DFT results

Compound & Space group & Functional & Maximum polar-mode LO frequency ω$_{LO}$ [cm-1] \\
\hline
CaGeMnO$_{4}$ & Pnma, #62 & r2SCAN+U and HSE06 & 814 \\
trirutile MgO$_{6}$Ta$_{2}$ & - & r2SCAN & 884 \\
Ca2AlRhO5 & Cmc21 & r2SCAN & 803 \\
P$_{2}$S$_{6}$Sn & R3, #146 & r2SCAN and r2SCAN+rVV10 & 597 \\
As$_{2}$O$_{6}$Tl & P-31m, #162 & r2SCAN & 747 \\
SrCaAuBi & F-43m & r2SCAN and r2SCAN+rVV10 & 157 \\
CrF$_{6}$In$_{2}$ & P-1, #2 & r2SCAN+U and HSE06 & 599 \\
delta-S$_{3}$Y$_{2}$ & - & r2SCAN & 365 \\
AgScSe$_{4}$Zr & Imma, #74 & r2SCAN and r2SCAN+rVV10 & 288 \\
HoKO$_{8}$W$_{2}$ & C2/c, #15 & r2SCAN & 946 \\
Sr(BrO$_{3}$)$_{2}$·H$_{2}$O & C2/c, #15 & r2SCAN & 3659 \\
AgZnGaF6 & P-31c & r2SCAN & 534 \\
Ba$_{3}$IrNaO$_{6}$ & R-3c, #167 & PBEsol+U & 579 \\
MgBe2S3 & Cc & r2SCAN & 621 \\
As$_{2}$Ba$_{2}$OZn$_{2}$ & P6$_{3}$/mmc, #194 & r2SCAN & 457 \\
MoO$_{6}$SiV$_{2}$ & P1, #1 & r2SCAN+U and HSE06 & 778 \\
BaF$_{10}$Ti$_{2}$ & C2/c, #15 & r2SCAN & 740 \\
norbergite (F$_{2}$Mg$_{3}$O$_{4}$Si) & - & r2SCAN & 1057 \\
ordered Ba$_{0.25}$Ca$_{0.75}$F$_{2}$ & Pm-3m, #221 & r2SCAN & 434 \\
BaSrMgAsP & Cmc21 & r2SCAN and r2SCAN+rVV10 & 315 \\
Al5O3N3 & Pmm2 & r2SCAN & 1083 \\
S$_{4}$Sc$_{2}$Zn thiospinel & - & r2SCAN & 400 \\
BaC$_{2}$N$_{2}$O$_{2}$ & R-3c, #167 & r2SCAN & 1568 \\
chalcopyrite CdSnP2 & I-42d & r2SCAN and r2SCAN+rVV10 & 360 \\